Simulation summary

r2SCAN with independent particles and HSE06's gap, at 589 nm gives B₄P₄N₄Se₃ (C2/m) a refractive-index anisotropy Δn at 589 nm (when below the direct energy gap) of 0.098 and a sub-direct-gap refractive index n(589 nm) of 2.19. r2SCAN+rVV10 with independent particles and HSE06's gap, at 589 nm predicts that RbBr2Cl (Pnma) has a refractive-index anisotropy Δn at 589 nm (when below the direct energy gap) of 0.834 and a sub-direct-gap refractive index n(589 nm) of 2.14. r2SCAN with independent particles and HSE06's gap, at 589 nm gives Hg6TaTe4F9 (R3) a refractive-index anisotropy Δn at 589 nm (when below the direct energy gap) of 0.011 and a sub-direct-gap refractive index n(589 nm) of 2.10. r2SCAN with independent particles and HSE06's gap, at 589 nm predicts that RbBr2F (P4/mmm) has a refractive-index anisotropy Δn at 589 nm (when below the direct energy gap) of 0.966 and a sub-direct-gap refractive index n(589 nm) of 1.92. r2SCAN+rVV10 with independent particles and HSE06's gap, at 589 nm gives Hg3Zn2(PO4)2 (P21/c) a refractive-index anisotropy Δn at 589 nm (when below the direct energy gap) of 0.715 and a sub-direct-gap refractive index n(589 nm) of 2.20. r2SCAN+rVV10 with independent particles and HSE06's gap, at 589 nm predicts that Mg2ZnBN3 (R3m) has a refractive-index anisotropy Δn at 589 nm (when below the direct energy gap) of 0.155 and a sub-direct-gap refractive index n(589 nm) of 2.24. r2SCAN with independent particles and HSE06's gap, at 589 nm predicts that ilmenite-type TiSnO₃ has a refractive-index anisotropy Δn at 589 nm (when below the direct energy gap) of 0.132 and a sub-direct-gap refractive index n(589 nm) of 2.38. r2SCAN with independent particles and HSE06's gap, at 589 nm predicts that SnMoO₄ (P2₁3) has a refractive-index anisotropy Δn at 589 nm (when below the direct energy gap) of 0.000 and a sub-direct-gap refractive index n(589 nm) of 2.25. r2SCAN+rVV10 with independent particles and HSE06's gap, at 589 nm gives BaSn₂S₅ (Pccn) a refractive-index anisotropy Δn at 589 nm (when below the direct energy gap) of 0.116 and a sub-direct-gap refractive index n(589 nm) of 2.72. r2SCAN with independent particles and HSE06's gap, at 589 nm gives NaMg₂TcN₄ (Pmn2₁) a refractive-index anisotropy Δn at 589 nm (when below the direct energy gap) of 0.038 and a sub-direct-gap refractive index n(589 nm) of 2.53. r2SCAN with independent particles and HSE06's gap, at 589 nm predicts that CaZnTi₂O₆ (P4₂mc) has a refractive-index anisotropy Δn at 589 nm (when below the direct energy gap) of 0.031 and a sub-direct-gap refractive index n(589 nm) of 2.38. r2SCAN+rVV10 with independent particles and HSE06's gap, at 589 nm gives K₂SnO₂ (P2₁2₁2₁) a refractive-index anisotropy Δn at 589 nm (when below the direct energy gap) of 0.128 and a sub-direct-gap refractive index n(589 nm) of 2.01. r2SCAN+rVV10 with independent particles and HSE06's gap, at 589 nm predicts that Hg₃Ta₂O₂F₈ (P-1) has a refractive-index anisotropy Δn at 589 nm (when below the direct energy gap) of 1.779 and a sub-direct-gap refractive index n(589 nm) of 2.59. r2SCAN with independent particles and HSE06's gap, at 589 nm gives Hg₂Sb₄O₅Br₄ (C2) a refractive-index anisotropy Δn at 589 nm (when below the direct energy gap) of 0.297 and a sub-direct-gap refractive index n(589 nm) of 2.26. r2SCAN+rVV10 with independent particles and HSE06's gap, at 589 nm predicts that LiScIn₂Cl₆ (Fm-3m) has a refractive-index anisotropy Δn at 589 nm (when below the direct energy gap) of 0.000 and a sub-direct-gap refractive index n(589 nm) of 2.09. r2SCAN with independent particles and HSE06's gap, at 589 nm gives Ca2ZnWN4 (I-4) a refractive-index anisotropy Δn at 589 nm (when below the direct energy gap) of 0.001 and a sub-direct-gap refractive index n(589 nm) of 2.43. r2SCAN+rVV10 with independent particles and HSE06's gap, at 589 nm gives NaCuS (Cmcm) a refractive-index anisotropy Δn at 589 nm (when below the direct energy gap) of 0.352 and a sub-direct-gap refractive index n(589 nm) of 2.38. r2SCAN+rVV10 with independent particles and HSE06's gap, at 589 nm predicts that HgTeO₄ (P2/c) has a refractive-index anisotropy Δn at 589 nm (when below the direct energy gap) of 0.124 and a sub-direct-gap refractive index n(589 nm) of 2.13. r2SCAN with independent particles and HSE06's gap, at 589 nm gives TiNbSbO₆ (Cc) a refractive-index anisotropy Δn at 589 nm (when below the direct energy gap) of 0.094 and a sub-direct-gap refractive index n(589 nm) of 2.44. r2SCAN with independent particles and HSE06's gap, at 589 nm predicts that titanium niobate (Cm) has a refractive-index anisotropy Δn at 589 nm (when below the direct energy gap) of 0.025 and a sub-direct-gap refractive index n(589 nm) of 2.28. r2SCAN with independent particles and HSE06's gap, at 589 nm predicts that Rb₂OTe (P321) has a refractive-index anisotropy Δn at 589 nm (when below the direct energy gap) of 0.053 and a sub-direct-gap refractive index n(589 nm) of 2.06. r2SCAN+rVV10 with independent particles and HSE06's gap, at 589 nm predicts that Cs₂BeGeSe₄ (Fddd) has a refractive-index anisotropy Δn at 589 nm (when below the direct energy gap) of 0.169 and a sub-direct-gap refractive index n(589 nm) of 2.18. r2SCAN with independent particles and HSE06's gap, at 589 nm predicts that Hg2Mo2O7 (P-1) has a refractive-index anisotropy Δn at 589 nm (when below the direct energy gap) of 0.300 and a sub-direct-gap refractive index n(589 nm) of 2.43. r2SCAN with independent particles and HSE06's gap, at 589 nm gives AgTi₂(AsO₄)₃ (R-3c) a refractive-index anisotropy Δn at 589 nm (when below the direct energy gap) of 0.047 and a sub-direct-gap refractive index n(589 nm) of 1.94.